Calculated properties

Mg3Ga3Si2TaO14 in P321 by r2SCAN+D3(BJ) (remark: without LO-TO splitting) => highest Γ-point phonon frequency 1024 cm-1